Calculated properties

When an O atom (neighbours Zn at 1.98 Å (which has 4 O), Zn at 2.01 Å (3 O), Zn at 2.03 Å (4 O), In at 2.09 Å (4 O)) in amorphous phase of In-Ga-Zn-O with 1:3:6 cation stoichiometry (defect-free, quenched sample 1, 1 eV broadening, energy scale calibrated to ZnO's measured peak) is calculated with r2SCAN with half a core hole (remark: not checked against measurements; a learned potential made the glass), the O K-edge absorption intensity at the top of peak 1 of 2 (as a cross section) is 1.36 Mb and the O K-edge absorption cross section at the 2nd of 2 peaks is 0.51 Mb.

When Hf(NEt2)4 adsorbed on Si(100)-(2×1), with one OH and one H on each dimer, and every OH on the same side of the row (coverage 0.42 per nm², reacted: HfC16H41N4 (with H from the surface, on O)) is calculated with RPBE-D3//r2SCAN+rVV10 (remark: not checked against measurements; other products may be lower), the energy change on reactive adsorption of the gas-phase molecule (negative if exothermic) is -1.74 eV.

When an adsorbed Cp layer on the Si-terminated NbSi₂(101̄2) surface (1.53 nm² cell) is calculated with rev-vdW-DF2 (remark: not checked against measurements; the surface itself rearranges), the ΔEf per adsorbate at 5.2 nm^-2 vs. CH₄(g) and H₂(g), mean is 5.89 eV and the ΔEf per adsorbate at 5.9 nm^-2 vs. CH₄(g) and H₂(g), mean is 6.09 eV.

When a free-standing (100) slab, 0.42 nm thick, of cubic CoAl (Pm3̄m) (3 atomic layers, both faces Al-terminated) is calculated with r2SCAN on rescaled PBEsol geometries, the largest atomic moment, m_max is 0.98 μB, the lowest site magnetic moment (largest moment taken as positive) is 0.04 μB and the signed sum of atomic magnetic moments in the 3-atom cell is 1.06 μB.

We ran DFT (r2SCAN) on the Si-terminated fluorite CoSi2(111) / C11b WSi2(110) junction (listed from the bottom up, matched at 4:3 surface cells, strained by up to 2.3%, close-packed rows parallel) (remark: an idealized interface) and found that its interlayer spacing (between the lower CoSi2 and the upper WSi2) is 2.13 Å, its shortest Si-Si distance (between the lower CoSi2 and the upper WSi2) is 2.34 Å, its minimum interatomic distance d_min(Si–W) from the lower CoSi₂ slab to the upper WSi₂ slab is 2.49 Å, its minimum interatomic distance d_min(Co–Si) from the lower CoSi₂ slab to the upper WSi₂ slab is 2.46 Å and its minimum interatomic distance d_min(Co–W) from the lower CoSi₂ slab to the upper WSi₂ slab is 2.92 Å.

When an O atom (bonded to 2 In, 1 Ga and 1 Zn; 3.73 Å from the defect) at interstitial H (charge +1; as a hydroxyl; nearest metals Ga at 2.5 Å, In at 2.6 Å, Zn at 2.7 Å, Ga at 2.9 Å and Ga at 3.3 Å) in amorphous phase of In-Ga-Zn-O with 1:3:2 cation stoichiometry is calculated with DFT (r2SCAN) (remark: such values missed their lab check; a learned potential made the glass; the sign means little, as η is near 1), the C_Q (e²qQ/h) of ¹⁷O is -1.56 MHz and the asymmetry parameter of the nuclear quadrupole interaction is 0.95.

When orthorhombic Sc₄NCl₆ (Pbam) (r2SCAN structure, axes c < a < b) is calculated with hybrid DFT (HSE06), the ballistic conductance per unit area across the (001) plane is 0.316 ×10¹⁵ S/m², the ballistic conductance per unit area across the (100) plane is 0.0320 ×10¹⁵ S/m², the ballistic conductance per unit area across the (010) plane is 0.0320 ×10¹⁵ S/m², the ballistic conductance per unit area across the (110) plane is 0.0313 ×10¹⁵ S/m², the ballistic conductance per unit area across the (101) plane is 0.303 ×10¹⁵ S/m² and the ballistic conductance per unit area across the (011) plane is 0.304 ×10¹⁵ S/m².

We ran r2SCAN ΔSCF on HSE06 geometries on a Si atom (bonded to 4 Si at 2.33 to 2.35 Å; 3.1 Å from the defect's centre; 6.5 Å into the Si from the interface) at interstitial H (charge +1; 7.3 Å into the Si from the interface) in a stack of model structure 2 for the SiO₂-on-Si(001) system (remark: atoms' shifts narrowly missed their lab check; one small model of the interface; the frozen core made Si's shifts 12% too large in test molecules) and found that its Si 2p BE shift vs. the same atom without the defect is 0.43 eV.

We ran ωB97M-V//ωB97X-D3(BJ) on gaseous FeMe (name: methyliron) and found that its energy change of the cation on relaxation from the neutral geometry is -0.01 eV and its energy change of the anion on relaxation from the neutral geometry is -0.05 eV.

When O adatom on a freestanding 2H-MoSe₂ monolayer is calculated with hybrid DFT (HSE06), the stable defect charge q (EF = midgap) is 0.00 e and the only stable charge state is 0.00 e.

We ran LAK on r2SCAN geometries on a Ga atom (bonded to 4 O; 3.84 Å from the defect) at interstitial H (charge +1; as a hydroxyl; nearest metals Zn at 2.5 Å, In at 2.5 Å, Zn at 2.7 Å, In at 2.8 Å and Ga at 3.5 Å) in amorphous phase of In-Ga-Zn-O with 3:1:2 cation stoichiometry (remark: such values missed their lab check; a learned potential made the glass; includes a lasting rearrangement of the glass) and found that its ⁷¹Ga quadrupolar coupling constant C_Q is -18.6 MHz.

We ran harmonic transition-state theory on optB88-vdW//rev-vdW-DF2 on Al(N(CH₃)₂)(CH₃O)(ad) dissociation to Al(CH₃O)(ad) + N(CH₃)₂(ad) over Al₃Ta(110) (Al termination) (remark: the same calculation in rev-vdW-DF2 missed its lab check on barriers) and found that its log10 kf(200 °C) in s⁻¹ is 3.1, its log10 kf(300 °C) in s⁻¹ is 5.0, its log10 kf(400 °C) in s⁻¹ is 6.3 and its log10 of the reverse rate constant in s⁻¹ at 300 °C, per site at unit coverages is 9.1.

We ran r2SCAN+SOC on MnP-type IrSi (Pnma) (r2SCAN structure, axes b < a < c) (remark: the lattice has imaginary phonons at 295 K in one or more functionals) and found that its ballistic conductance per unit area across the (001) plane is 0.304 ×10¹⁵ S/m², its ballistic conductance per unit area across the (100) plane is 0.186 ×10¹⁵ S/m², its ballistic conductance per unit area across the (010) plane is 0.681 ×10¹⁵ S/m², its ballistic conductance per unit area across the (110) plane is 0.593 ×10¹⁵ S/m², its ballistic conductance per unit area across the (101) plane is 0.242 ×10¹⁵ S/m² and its ballistic conductance per unit area across the (011) plane is 0.630 ×10¹⁵ S/m².

We ran optB88-vdW//rev-vdW-DF2 on the reaction SiN* → N* + Si* on Ru/Si-terminated CsCl-type RuSi(110) (remark: not checked against measurements) and found that its surface reaction energy ΔE, each adsorbate in its own cell is 0.71 eV.

When the gas-phase reaction C6H5NH2 + SiF(OSiH3)3 → HF + Si(OSiH3)3(NHC6H5) (second reactant: a molecular model of a fluoride; surface modeled: silica) is calculated with transition-state theory with Eckart tunneling on r2SCAN-D4//ωB97X-D3(BJ) (remark: not checked against measurements), the log₁₀ of the second-order rate constant (cm³ molecule⁻¹ s⁻¹) in the infinite-pressure limit at 100 °C is -31.0, the log₁₀ of the second-order rate constant (cm³ molecule⁻¹ s⁻¹) in the infinite-pressure limit at 200 °C is -28.1, the log₁₀ of the second-order rate constant (cm³ molecule⁻¹ s⁻¹) in the infinite-pressure limit at 300 °C is -26.2 and the log₁₀ of the second-order rate constant (cm³ molecule⁻¹ s⁻¹) in the infinite-pressure limit at 400 °C is -24.8.

When a freestanding (011)-oriented monoclinic ZrO₂ (P21/c) thin film with a thickness of 8 cation layers (at +3% biaxial strain, bare) is calculated with HSE06 on r2SCAN+rVV10 geometries (remark: not checked against measurements; the k-mesh can miss a band edge), the bulk-referenced electron affinity (average of the two surfaces) is 1.60 eV.